1. ZrCrSe4 in P2/m: PBEsol+DMFT calculated band gap 0.00 eV
2. YSH in P-6m2: HSE06 calculated band gap 2.41 eV
3. Ru4PtNi in Cm, Cm ordering, 50% unlike pairs: HSE06 calculated band gap 0.00 eV
4. Sc2C3N6 in R-3c, at 10 GPa: mBEEF calculated band gap 3.49 eV
5. MnHfF6 in Fm-3m, parallel spin configuration: r2SCAN0 calculated band gap 7.18 eV
6. AgS2TaO7 in Cmcm, ε_biax = -1.6% in the (100) plane: rev-vdW-DF2 calculated band gap 2.22 eV
7. Zn6SSeTe4 in P3m1: MS0 calculated band gap 0.86 eV
8. PbTi2NbO6 in Fm-3m, at 8 GPa: optB86b-vdW calculated band gap 0.00 eV
9. RhSnTe in P21/c, +3% biaxial strain in the (010) plane, other dimensions held: HSE06 calculated band gap 0.54 eV
10. Gd4SnPTe2 in P2/m: LDA calculated band gap 0.00 eV
11. Mn2B (dimanganese boride) in I4/mcm, ε_[100] = +1.5%, uniaxial: AM05 calculated band gap 0.00 eV; vs observed: unstrained Mn2B (phase not stated): band gap 0 eV (a metal, no gap)
12. Sn5STe4 in Imm2: HSE06 calculated band gap 0.39 eV
13. S2As2O9 in P21/c: HSE12 calculated band gap 6.44 eV
14. cubic silicon nitride, ε_[110] = -1.6%, uniaxial: r2SCAN0 calculated band gap 5.78 eV; vs observed: unstrained Si3N4 (γ, spinel, Fd-3m): band gap 5.05 eV
15. PtAu in Pm-3m: LDA calculated band gap 0.00 eV; vs observed: Au0.5Pt0.5 (alloy): band gap 0 eV (metallic, no gap)
16. Mg4NiPtS8 in C2/m, +1.6% uniaxial strain along [100], other dimensions held: HSE06 calculated band gap 0.00 eV